First-principles data

We ran PBEsol on monoclinic Ti2ZrHfO8 (Cm) (remark: doubtful) and found that its mh* (harmonic average over directions) is 4.501 m_e. We ran r²SCAN on monoclinic NbTaScLaO8 (P2) (on the lattice of LaLuTaNbO8) and found that its average nearest-neighbor distance is 1.986 Å and its mean bond length between the Sc site and its 8 nearest neighbours is 2.395 Å. When cubic BiNiY (F-43m) (on the lattice of YPtBi) is calculated with WC, the calculated band gap is 0.00 eV. When a sheet of NbWReS6 is calculated with PBE, the lattice parameter a is 3.206 Å, the cell length b is 16.65 Å, the average nearest-neighbor distance is 2.413 Å and the geometric thickness (center to center of the outermost atoms) is 3.208 Å. When trigonal AlGaNP (P3m1) (-1% biaxial strain in the (0001) plane) is calculated with PBEsol, the ε⊥ (normal to the (0001) plane) is 0.478 %. When tetragonal Ge2SnTiO6 (P4/mmm) is calculated with vdW-DF-cx (remark: doubtful: it includes the strain energy of another functional's geometry), the enthalpy of formation is -1.74 eV atom⁻¹. When Ga5AlP6 (P3m1) is calculated with PBE, the mean atomic volume is 20.8 Å3/atom. We ran PBE+U on cubic Ni5CoO8 (F-43m) and found that its maximum atom-resolved spin moment is 3.040 μ_B. When TiSiO4 (Cmmm) is calculated with HSE03, the calculated band gap is 2.40 eV. We ran r²SCAN on BaVSi3O9 (Cc) and found that its magnetic moment is 0.07 μB per atom. When Heusler InAu2Tm is calculated with r²SCAN, the enthalpy of formation is -0.66 eV atom⁻¹. Experimentally, unstrained Pt (native platinum, Fm-3m) has a density of 21.45 g/cm³. When hcp Pt (P6_3/mmc) (+1.5% biaxial strain in the (0001) plane) is calculated with PBEsol, the lattice parameter a is 2.769 Å, the length of lattice vector c is 4.615 Å, the calculated density is 21.15 g/cc, the average nearest-neighbor distance is 2.769 Å, the minimum distance from Pt to its nearest neighbors is 2.769 Å and the largest Pt–ligand distance in the first coordination shell is 2.807 Å.